Calculated properties

| compound | symmetry | theory | result |
|---|---|---|---|
| GeSi2N4 | R-3 | r²SCAN+rVV10 | volumetric mass density 4.00 g cm⁻³; E_compound − E_competing phases -5 meV/atom; cohesive energy (E_coh) 5.67 eV/atom |
| YZnGaO4 | C2/m | DFT-r2SCAN | formation energy from the elements -2.59 eV/atom |